Calculated properties

r2SCAN predicts that a (100) film of CaLa2Pd (about 11 Å thick (on the ordered crystal's own axes), with Mg for the outermost Ca) has a density of states within about 0.2 eV of the Fermi level of 1.010 states/eV per atom.
r2SCAN+rVV10 predicts that LaCo2Zn5 [Immm] has a density of states within about 0.4 eV of the Fermi level of 0.614 states/eV per atom.
r2SCAN gives the (110) intermetallic NbMo2Pt surface [Ama2] (t_film = 4.1 Å) a work function of 4.33 eV.
HSE06 predicts that the (001) intermetallic Y2Pt surface [Pnma] (t_film = 8.7 Å) has a density of states within about 0.4 eV of the Fermi level of 0.784 states/eV per atom.
PBEsol predicts that intermetallic HfZr5MnZn5 [Imm2] has a volume of 17.4 Å³/atom.
r2SCAN+rVV10 gives the hafnium tin platinum sulfide HfSn2Pt2S10 [P3m1] a theoretical widest gap near the Fermi level of 0.565 eV and a theoretical gap between filled and empty levels of 0.565 eV.
optB88-vdW predicts that the point defect Sn_Ga in intermetallic ScRu2Ga2 [P4/mbm] (1 of 12 replaced) has a density of states within about 0.4 eV of the Fermi level of 0.444 states/eV per atom.
PBEsol gives a neutral Al vacancy (site 2 of 2) in VAl4O7 [Cmcm] (48-atom cell) a net spin moment of the cell of 9 μB and a largest spin moment on one atom of 2.180 μB.